First-principles data

According to r2SCAN, interstitial O near the a-ZrO2/a-Al2O3 interface (2.7 Å into the amorphous ZrO2 from interface 1, bonded to 1 Al + 1 O at charge +2, bonded to 3 Al at charge -2) (remark: one site in one model; a metastable level in HSE06; includes a wider rearrangement of the stack; the defect moves or rebonds away from this site; not converged with the cell's size; its depth differs with its charge; the same calculation in HSE06 missed its lab check) has a trap energy ET − EV for the 0/-1 transition, with respect to the a-ZrO2 valence band of 1.25 eV.